DFT results

The reaction O-H* + Ru(C6H6)(chd) → O-Ru(C6H6)(chd·H)* (Ru(C6H6)(chd) = (benzene)(1,3-cyclohexadiene)ruthenium) at a full inhibitor layer of (dimethylamino)trimethylsilane (bound by SiMe3(NMe2) + H* → SiC3H9* + C2H7N; 2.8 per nm²) on a-SiO2 with a surface OH coverage of 4.1 per nm² (1.45 nm² cell, gas at 10 Pa) was studied in transition-state theory on optB88-vdW//r2SCAN+rVV10 (remark: not checked against measurements; a spectator ligand has slipped on or left its metal; one patch of a glass that a learned potential made; the product can fall back, so it assumes a further step that takes 1 s; the slab has a lower form; with estimated vibrations), where its log10 of the net rate per site in s⁻¹ at 150 °C, for this reaction in the absence of competing ones equals -41.6, its log10 of the net rate per site in s⁻¹ at 250 °C, for this reaction in the absence of competing ones equals -36.6 and its log10 of the net rate per site in s⁻¹ at 350 °C, for this reaction in the absence of competing ones equals -33.2.

The reaction [C2H3O2]* + MoOF4 → F* + [C2H3O2]MoOF3 at a full inhibitor layer of acetic acid (bound by AcOH + NH2* → C2H3O2* + NH3; 4.3 per nm²) on a-Si3N4 with 4.3 NH2/nm² and 4.3 NH/nm² (1.16 nm² cell, gas at 10 Pa) was studied in transition-state theory on r2SCAN+rVV10 (remark: not checked against measurements; a higher saddle may lie on the way; an unconfirmed saddle; its edge-sharing tetrahedra may be unusually reactive; its electronic state is in doubt; one patch of a glass that a learned potential made; the by-product is still bonded; the slab has a lower form; with estimated vibrations), where its log10 of the net rate per site in s⁻¹ at 250 °C, for this reaction in the absence of competing ones equals -6.0, its log10 of the net rate per site in s⁻¹ at 400 °C, for this reaction in the absence of competing ones equals -4.3 and its log10 of the net rate per site in s⁻¹ at 550 °C, for this reaction in the absence of competing ones equals -3.2.